Q: What does r2SCAN+rVV10 give for Cu2Nb4O11 [C2/m] (remark: doubtful)?
A: The conduction-band effective mass is 1.55 m₀.

Q: What does PBEsol give for ZrO2 [Pca21] (remark: doubtful)?
A: The conduction-band effective mass is 1.78 m₀.

Q: What does PBEsol give for Pb3HfTi2O9 [Cmmm] (at 2 GPa)?
A: The conduction-band effective mass is 0.70 m₀.

Task: estimate the PBEsol result for Ge$_2$O$_6$SnZr [I4mm].
Answer: conduction-band effective mass 0.57 m₀